1. tetragonal GeO2, Pd-on-Ge substitution, charge -1, spin 1/2, about C2h symmetry, nucleus: Ge with 6 O at 1.80 to 1.92 Å, 3.47 Å from the atom with the most spin, mean of 4 alike: DD-PBE0 on HSE06 geometries (remark: the isotropic part lacks core polarization) isotropic ⁷³Ge hyperfine coupling a -6.91 MHz, axial ⁷³Ge hyperfine coupling b (A∥ = a + 2b) -0.38 MHz
2. diamond-cubic Ge, vacancy-N pair (V_Ge–N_Ge), at the measured lattice, charge 0, spin 1/2, about Cs symmetry, nucleus: Ge with 4 Ge at 2.45 to 2.46 Å, 4.13 Å from the atom with the most spin: PBEsol on HSE06 geometries (remark: probably depends on the cell's size; sensitive to the k-mesh; rough, as it's sensitive to the k-mesh; the isotropic part lacks core polarization) isotropic ⁷³Ge hyperfine coupling a -5.05 MHz, axial ⁷³Ge hyperfine coupling b (A∥ = a + 2b) -1.82 MHz
3. zinc-blende SiGe (space group F-43m), P on Ge's site next to interstitial O, an ordered alloy, charge 0, spin 1/2, about Cs symmetry, nucleus: Ge with 4 Si at 2.40 to 2.41 Å, 7.86 Å from the atom with the most spin, mean of 4 alike: DD-PBE0 on HSE06 geometries (remark: this charge is never the stable one; probably depends on the cell's size; sensitive to the k-mesh; rough, as it's sensitive to the k-mesh; the isotropic part lacks core polarization) isotropic ⁷³Ge hyperfine coupling a -13.0 MHz, axial ⁷³Ge hyperfine coupling b (A∥ = a + 2b) -0.21 MHz
4. α-Al2O3 (space group R-3c), Ca on Al's site next to Ge on Al's site, charge +2, spin 1, about C1 symmetry, nucleus: Ge with 6 O at 1.87 to 1.93 Å, part of the defect, 5.3 Å from the atom with the most spin: PBEsol on HSE06 geometries (remark: the isotropic part lacks core polarization) isotropic ⁷³Ge hyperfine coupling a 0.34 MHz, axial ⁷³Ge hyperfine coupling b (A∥ = a + 2b) -0.01 MHz
5. wurtzite AlN (space group No. 186), Y-Ge pair (Y_Al–Ge_Al), charge 0, spin 1/2, about C1 symmetry, nucleus: Ge with 4 N at 1.91 to 1.96 Å, part of the defect and with the most spin: PBEsol on HSE06 geometries (remark: this charge is never the stable one; the isotropic part lacks core polarization) isotropic ⁷³Ge hyperfine coupling a -282 MHz, axial ⁷³Ge hyperfine coupling b (A∥ = a + 2b) -7.92 MHz
6. wurtzite GaN (space group No. 186), Ge-Ca pair (Ge_Ga–Ca_Ga), charge +1, spin 1/2, about C1 symmetry, nucleus: Ge with 4 N at 1.83 to 1.89 Å, part of the defect, 4.92 Å from the atom with the most spin: r²SCAN on HSE06 geometries (remark: the isotropic part lacks core polarization) isotropic ⁷³Ge hyperfine coupling a 0.20 MHz, axial ⁷³Ge hyperfine coupling b (A∥ = a + 2b) -0.02 MHz
7. low quartz (SiO2), Zr-Ge pair (Zr_Si–Ge_Si), charge -1, spin 1/2, about C1 symmetry, nucleus: Ge with 4 O at 1.80 to 1.95 Å, part of the defect and with the most spin: HSE06 (remark: a lower, rearranged state exists; the isotropic part lacks core polarization) isotropic ⁷³Ge hyperfine coupling a -786 MHz, axial ⁷³Ge hyperfine coupling b (A∥ = a + 2b) -16.8 MHz
8. monoclinic ZrO2, Nb-Ge pair (Nb_Zr–Ge_Zr), charge -2, spin 1/2, about C1 symmetry, nucleus: Ge with 3 O at 1.95 to 2.02 Å, part of the defect, 3.09 Å from the atom with the most spin: r²SCAN on HSE06 geometries (remark: the isotropic part lacks core polarization) isotropic ⁷³Ge hyperfine coupling a 5.62 MHz, axial ⁷³Ge hyperfine coupling b (A∥ = a + 2b) -0.25 MHz